compound & space group & functional & remark & result \\
\hline
Cs2Ga2As2O & C2/m & DFT-PBEsol & doubtful & hole eff. mass (directional harmonic avg.) 0.454 m₀ \\
Bi2 S1 Se1 & No. 160 & DFT (LDA) & - & mean atomic volume 25 Å³/atom \\